DFT results

unsupported 6-cation-layer ZrO2 (001) slab cleaved from the monoclinic P21/c phase, 2×1 cell, bare, 1 Ta on Zr sites and 1 N on O sites per 54 Å² cell, dopants in the second cation layer by one-shot HSE06 on r2SCAN+rVV10 orbitals and geometries (remark: the same calculation in r2SCAN+rVV10 missed its lab check) => segregation energy relative to the film midplane, with E_seg < 0 meaning segregation is favourable -0.254 eV per Ta